DFT results

| compound | symmetry | case | method | remark | result |
|---|---|---|---|---|---|
| ScLa3 | - | (0001)-oriented film, about 8 Å thick, with Lu for the outermost La | AM05 | - | work function 3.45 eV |
| Al3Cu4AgPt2 | Cm | - | EAM (force field) | doubtful: it relaxed to a cell whose proportions differ from the given one's by over 8% | volume 14.9 Å^3/atom |
| CuO | P42/mmc | neutral V_O, 32-atom cell | PBEsol | - | average outward relaxation of the first-neighbor shell around the defect -0.156 Å; maximum host-atom displacement Δr_max 0.159 Å |
| CsCl-type RuAl | - | (110) surface plane, 6.4 Å film | PBE | - | density of states N(E) averaged over approximately EF ± 0.2 eV 0.942 states/eV per atom |